Computed values

SiF<sub>2</sub>CH<sub>3</sub> adsorbate on Ir(111) | optB88-vdW//rev-vdW-DF2 (remark: the same calculation in rev-vdW-DF2 missed its lab check) | ΔE<sub>f</sub> [CH<sub>4</sub>(g)/SiH<sub>4</sub>(g)/HF(g)/H<sub>2</sub>(g) reference] -3.88 eV
cubic Ag<sub>3</sub>Pt (Pm-3m) | r²SCAN (remark: not checked against measurements) | dimensionless electron–phonon coupling λ<sub>el</sub>-ph 0.124 | transport electron-phonon coupling constant λ<sub>tr</sub> 0.117 | ω<sub>log</sub> 11.6 meV
the gas-phase reaction HfCpCl3 + SiF(OH)(OSiH3)2 → Hf(OSiF(OSiH3)2)Cl3 + CpH, second reactant: a molecular model of a silanol beside a fluoride; surface modeled: silica | r2SCAN-D4//ωB97X-D3(BJ) (remark: not checked against measurements; another of the model's groups binds in the highest saddle, which may lie too low) | singlet TS enthalpy relative to isolated reactants (T = 298 K) 36.4 kJ mol⁻¹
IrH* + H* → Ir* + H<sub>2</sub>* over the Al/Ir-terminated IrAl (110) surface | harmonic transition-state theory on r2SCAN+rVV10//rev-vdW-DF2 (remark: the same calculation in rev-vdW-DF2 missed its lab check on barriers; no saddle was found on the path) | lg(k<sub>f</sub>/s⁻¹) at 200 °C, site-normalised, unit coverages 1.5 | lg(k<sub>f</sub>/s⁻¹) at 300 °C, site-normalised, unit coverages 4.2 | lg(k<sub>f</sub>/s⁻¹) at 400 °C, site-normalised, unit coverages 6.0 | log10 of the reverse reaction rate per site in s⁻¹ at unit coverages and 300 °C 13.1